First-principles data

Ag3ScCa2 (space group #123), Pd substitutional on Ag (13-fold site), Pd doping level: 8.33% | r2SCAN meta-GGA | DOS within ~0.4 eV of EF: 0.667 states/eV per atom
Mo | r2SCAN+rVV10 | DOS within ~0.4 eV of EF: 0.602 states/eV per atom
Al5Co2 (space group #194), Hg substitutional on Al (next to 6 Al and 6 Co), 1-in-20 replacement | DFT (PBEsol) | DOS within ~0.4 eV of EF: 0.354 states/eV per atom
Y2Pd9Te (space group P4/mmm) | HISS | DOS within ~0.4 eV of EF: 0.297 states/eV per atom